DFT results

formula; space group; system; functional; result
BN; Fmm2; at 1.5 GPa; rev-vdW-DF2; lowest zone-centre optic mode frequency (negative when imaginary) 736.8 1/cm
cubic perovskite cesium magnesium chloride; Pm-3m, #221; -; DFT (LDA); formation energy from the elements -2.19 eV/atom
CaZn2PCl3; Pm, #6; -; DFT-PBEsol; volume 24.1 Å³/atom
BaSrLi; I4mm, #107; -; PET-MAD-S 1.6 (machine-learned potential); formation energy from the elements 0.01 eV/atom